Computed values

- MnCuCd2 (P4/mmm, #123), +2.4% biaxial strain in the (001) plane: DFT-PBEsol electronic DOS in a window of about ±0.2 eV centered on the Fermi energy 0.641 states/eV per atom, spin polarization P close to the Fermi level -49.60 %, largest single-site spin moment (m_max) 3.398 Bohr magnetons, ⟨σ∥⟩ (tension positive) 0.765 GPa
- WHfO4 (Cmmm): DFT-PBE electronic DOS in a window of about ±0.2 eV centered on the Fermi energy 0.758 states/eV per atom
- RuCuAl4 (Cmmm, #65), -1% biaxial strain in the (100) plane: DFT-PBE electronic DOS in a window of about ±0.2 eV centered on the Fermi energy 0.318 states/eV per atom
- Pb2In (I4/mmm, #139): DFT-PBE electronic DOS in a window of about ±0.2 eV centered on the Fermi energy 0.537 states/eV per atom, average vF 11.93 10⁵ m/s